Co2Ca3Si4O14 [Cm] / HSE06 / computed band gap E_g 3.34 eV
ScYO2Te [P2_1/m] / r2SCAN / K/G 2.36 / longitudinal sound velocity 5.22 km/s / shear sound velocity 2.72 km/s / average elastic wave velocity v_m 3.04 km/s / Θ_D 341 K / amorphous limit of the lattice thermal conductivity 0.84 W/m·K